First-principles data

1. wurtzite gallium nitride, Nb-on-Ga substitution, charge 0, spin 1, about C3v symmetry, nucleus: Ga with 4 N at 1.93 to 1.95 Å, 3.24 Å from the atom with the most spin, mean of 6 alike: DD-PBE0 on HSE06 geometries (remark: the isotropic part lacks core polarization) isotropic ⁶⁹Ga hyperfine coupling a 52.7 MHz, axial ⁶⁹Ga hyperfine coupling b (A∥ = a + 2b) 1.77 MHz